First-principles data

| Compound | System | Theory | Remark | Result |
|---|---|---|---|---|
| sphalerite-structure AlN:(Zn,Ge) with 25 at.% Zn and 25 at.% Ge relative to all cations | fully relaxed Al24Zn12Ge12N48 supercell, one special quasi-random structure | r2SCAN+rVV10 | - | crystal volume per cation-sublattice site 21.75 Å^3 |
| sphalerite-structure ZnO:(Li,Sc) with 8.33 at.% Li and 8.33 at.% Sc relative to all cations | fully relaxed Zn40Li4Sc4O48 supercell, one special quasi-random structure | r2SCAN+rVV10 | - | crystal volume per cation-sublattice site 23.52 Å^3 |
| polar orthorhombic (Pca21) Hf0.5Zr0.5O2 with Tb on 12.5% of the cation sites and compensating vacancies on 3.12% of the O sites | zero stress, one Hf14Zr14Tb4O62 SQS supercell, best unconstrained minimum-energy path found for switching 32 f.u. | r2SCAN+rVV10 | 4f levels left out | V/N_cation at the transition state 34.18 Å^3; calculated VBM–CBM gap (at the transition state) 3.84 eV |
| GaN in the NaCl (B1) structure containing 12.5% lithium and 12.5% tantalum on the metal sites | fully relaxed Ga36Li6Ta6N48 supercell, one special quasi-random structure | r2SCAN+rVV10 | - | crystal volume per cation-sublattice site 19.23 Å^3 |
| polar orthorhombic (Pca21) ZrO2 with Sr on 6.25% of the cation sites and Nb on 12.5% of the cation sites | stress-free, one quasi-random Zr26Nb4Sr2O64 cell, uniform polarization reversal with the polar and spacer layers swapping roles | r2SCAN+rVV10 | - | V/N_cation at the transition state 34.48 Å^3; calculated VBM–CBM gap (at the transition state) 3.44 eV |
| P42/nmc-phase HfO2 whose cation sites are 6.25% Lu and whose O sites are 1.56% vacant, the vacancies compensating the dopant | on a (001) polar-phase template at -2% epitaxial strain, in its own energetically favored orientation, one Hf30Lu2O63 quasirandom configuration | r2SCAN+rVV10 | - | crystal volume per cation-sublattice site 32.28 Å^3; σ∥ (mean in-plane stress, tensile positive) -7.8 GPa |
| Ti-doped polar orthorhombic Hf0.75Zr0.25O2 (Pca2₁) with Ti on 6.25% of cation sites | unstressed, one Hf23Zr7Ti2O64 SQS, uniform polarization inversion, SA-type oxygen displacement across the cation planes, Pbcm structure on the path | r2SCAN+rVV10 | - | V/N_cation at the transition state 32.22 Å^3; calculated VBM–CBM gap (at the transition state) 3.54 eV |
| polar orthorhombic (Pca21) Hf0.5Zr0.5O2 with Ca on 6.25% of the cation sites and compensating vacancies on 3.12% of the O sites | (001)-oriented film at -2% biaxial strain, single Hf15Zr15Ca2O62 special quasirandom structure, lowest unconstrained polarization-switching path found for 32 formula units | r2SCAN+rVV10 | - | V/N_cation at the transition state 32.93 Å^3; calculated VBM–CBM gap (at the transition state) 3.99 eV |
| polar orthorhombic (Pca21) ZrO2 with Ga on 6.25% of the cation sites and compensating vacancies on 1.56% of the O sites | (001)-oriented film at -2% biaxial strain, single Zr30Ga2O63 special quasirandom structure, lowest unconstrained polarization-switching path found for 32 formula units | r2SCAN+rVV10 | - | V/N_cation at the transition state 32.85 Å^3; calculated VBM–CBM gap (at the transition state) 3.80 eV |
| wurtzite Zn0.67Mg0.33O with Al on 12.5% of the cation sites and compensating vacancies on 6.25% of the cation sites | stress-free, one quasi-random Zn23Mg16Al6O48 cell, lowest unconstrained path found for polarization reversal in 48 formula units | r2SCAN+rVV10 | - | V/N_cation at the transition state 22.14 Å^3; axial ratio c/a at the transition state 1.407; calculated VBM–CBM gap (at the transition state) 2.21 eV |
| Ca/Zr co-substituted wurtzite AlN with cation-site fractions of 8.33% Ca and 8.33% Zr | (0001)-oriented film at +2% biaxial strain, single Al40Ca4Zr4N48 special quasirandom structure, lowest unconstrained polarization-switching path found for 48 formula units | r2SCAN+rVV10 | - | V/N_cation at the transition state 23.08 Å^3; axial ratio c/a at the transition state 1.523; calculated VBM–CBM gap (at the transition state) 2.74 eV |
| polar orthorhombic (Pca21) Hf0.75Zr0.25O2 with Ti on 3.12% of the cation sites | stress-free, one quasi-random Hf23Zr8TiO64 cell | r2SCAN+rVV10 | - | crystal volume per cation-sublattice site 33.16 Å^3; mean polar displacement of the anions from their fluorite sites 0.285 Å |